DFT results

1. Al7BN8 (#8), tantalum interstitial defect, ordered alloy: DFT (r2SCAN) d_min(Ta–N), q = +5 1.86 angstrom, d_min(Ta–B), q = 0 1.94 angstrom, d_min(Ta–B), q = -1 1.91 angstrom, d_min(Ta–B), q = -2 1.95 angstrom